DFT results

crystal & space group & theory & remark & result \\
\hline
Ca2ZrSnO6 & Pmm2 & HSE06 hybrid DFT & doubtful & directionally averaged hole effective mass (harmonic mean) 1.528 mₑ \\
ordered Sr$_{0.5}$Ca$_{0.5}$TiN$_{2}$ & No. 99 & WC & doubtful: it includes the strain energy of another functional's geometry & E$_{form}$ -1.76 eV per atom \\
lithium lanthanum arsenide (Li$_{3}$LaAs$_{2}$) & No. 164 & vdW-DF-cx & doubtful: it includes the strain energy of another functional's geometry & E$_{form}$ -1.03 eV per atom \\
LiSb$_{3}$O$_{8}$ & No. 14 & r2SCAN meta-GGA & - & min. optical phonon freq. at Γ (imag. as negative) 63.36 cm⁻¹; orientationally averaged electronic relative permittivity ε$_{r}$,∞ 4.064; zero-frequency electronic refractive index (directional average) 2.016 \\